Calculated properties

Cd4Te2SeS (space group I-42m), N on Te's site | a hydrogen-like model (on r²SCAN+rVV10's band mass) (remark: a hydrogen-like estimate) | defect's deepest level, from the nearer band edge: 0.07 eV | N's acceptor level above the valence-band top: 0.07 eV
CaMg$_3$O$_4$ (space group R$\bar{3}$m), point defect $\mathrm{Cu_{i}}$ | r²SCAN, against HSE06's band edges | defect's deepest level, from the nearer band edge: 1.24 eV